Ga-substituted wurtzite Al0.75Sc0.25N (8.33% cation-site substitution), (0001) film at 0% biaxial strain, one quasi-random Al32Sc12Ga4N48 cell by r2SCAN+rVV10 (remark: this method missed its lab check) → kt² 14.3 %
wurtzite Al0.67Sc0.33N with Y on 8.33% of the cation sites, (0001) film at -3% biaxial strain, one quasi-random Al28Sc16Y4N48 cell by r²SCAN (remark: the same calculation in r2SCAN+rVV10 missed its lab check) → kt² 8.9 %
wurtzite Al0.67Sc0.33N with Lu on 2.08% of the cation sites, stress-free, one quasi-random Al31Sc16LuN48 cell by HSE06 (remark: the same calculation in r2SCAN+rVV10 missed its lab check) → kt² 22.1 %
sodium- and indium-codoped wurtzite ZnO, with 4.17% and 4.17% of cation sites occupied, respectively, stress-free, one quasi-random Zn44Na2In2O48 cell by GGA-PBEsol (remark: not checked against measurements) → kt² 8.3 %
wurtzite GaN with substitutional Be (4.17% of cations) and substitutional O (4.17% of anions), stress-free, one quasi-random Ga46Be2N46O2 cell by LDA (remark: not checked against measurements) → kt² 1.8 %
La-substituted wurtzite AlN (8.33% cation-site substitution), (0001) film at +2% biaxial strain, one quasi-random Al44La4N48 cell by GGA-PBEsol (remark: the same calculation in r2SCAN+rVV10 missed its lab check) → kt² 12.4 %
Ca-substituted wurtzite Zn0.67Mg0.33O (8.33% cation-site substitution), stress-free, one quasi-random Zn28Mg16Ca4O48 cell by r²SCAN (remark: not checked against measurements) → kt² 16.3 %
wurtzite GaN with Ca on 25% of the cation sites and Si on 25% of the cation sites, stress-free, one quasi-random Ga24Ca12Si12N48 cell by HSE06 (remark: not checked against measurements) → kt² 5.3 %
magnesium- and tungsten-codoped wurtzite AlN, with 25% and 8.33% of cation sites occupied, respectively, stress-free, one quasi-random Al32Mg12W4N48 cell by r2SCAN+rVV10 (remark: this method missed its lab check) → kt² 11.9 %
calcium- and zirconium-codoped wurtzite GaN, with 8.33% and 8.33% of cation sites occupied, respectively, (0001) film at 0% biaxial strain, one quasi-random Ga40Ca4Zr4N48 cell by r²SCAN (remark: not checked against measurements) → kt² 3.3 %
zinc- and molybdenum-codoped wurtzite AlN, with 6.25% and 2.08% of cation sites occupied, respectively, stress-free, one quasi-random Al44Zn3MoN48 cell by r²SCAN (remark: the same calculation in r2SCAN+rVV10 missed its lab check) → kt² 6.4 %
Sc-doped wurtzite GaN (50% of cations replaced), dopants in full columns along [0001], stress-free, Ga24Sc24N48 cell by LDA (remark: not checked against measurements) → kt² 22.2 %
Sc-substituted wurtzite GaN (41.7% cation-site substitution), (0001) film at -1% biaxial strain, one quasi-random Ga28Sc20N48 cell by r²SCAN (remark: not checked against measurements) → kt² 7.5 %
wurtzite Al0.67Sc0.33N with Zn on 8.33% of the cation sites and Ti on 8.33% of the cation sites, stress-free, one quasi-random Al24Sc16Ti4Zn4N48 cell by GGA-PBEsol (remark: the same calculation in r2SCAN+rVV10 missed its lab check; functionals disagree widely) → kt² 36.9 %
In-substituted wurtzite AlN (16.7% cation-site substitution), (0001) film at 0% biaxial strain, one quasi-random Al40In8N48 cell by LDA (remark: the same calculation in r2SCAN+rVV10 missed its lab check) → kt² 6.2 %
In-substituted wurtzite AlN (8.33% cation-site substitution), (0001) film at -2% biaxial strain, one quasi-random Al44In4N48 cell by r2SCAN+rVV10 (remark: this method missed its lab check) → kt² 3.5 %
w-AlN with 18.8% Si and 6.25% compensating vacancies on the cation sublattice, stress-free, one quasi-random Al36Si9N48 cell by r2SCAN+rVV10 (remark: this method missed its lab check) → kt² 7.0 %
wurtzite ZnO with Ge on 4.17% of the cation sites and compensating vacancies on 4.17% of the cation sites, stress-free, one quasi-random Zn44Ge2O48 cell by HSE06 (remark: not checked against measurements) → kt² 7.0 %
La-substituted wurtzite AlN (4.17% cation-site substitution), stress-free, one quasi-random Al46La2N48 cell by r2SCAN+rVV10 (remark: this method missed its lab check) → kt² 6.9 %
defective WZ AlN ([V_cation] = 4.17% of cation sites, [V_N] = 4.17% of N sites, mutually compensating), stress-free, Al46N46 cell by r²SCAN (remark: the same calculation in r2SCAN+rVV10 missed its lab check) → kt² 7.3 %
wurtzite Al0.67Sc0.33N with Zn on 6.25% of the cation sites and compensating vacancies on 2.08% of the N sites, stress-free, one quasi-random Al29Sc16Zn3N47 cell by GGA-PBEsol (remark: the same calculation in r2SCAN+rVV10 missed its lab check) → kt² 24.2 %
Sc-substituted wurtzite AlN (25% cation-site substitution), stress-free, one quasi-random Al36Sc12N48 cell by r²SCAN (remark: the same calculation in r2SCAN+rVV10 missed its lab check) → kt² 15.0 %
magnesium- and hafnium-codoped wurtzite Al0.75Sc0.25N, with 2.08% and 2.08% of cation sites occupied, respectively, stress-free, one quasi-random Al34Sc12HfMgN48 cell by HSE06 (remark: the same calculation in r2SCAN+rVV10 missed its lab check) → kt² 16.9 %
Er-substituted wurtzite AlN (16.7% cation-site substitution), stress-free, one quasi-random Al40Er8N48 cell by r2SCAN+rVV10 (remark: this method missed its lab check) → kt² 10.1 %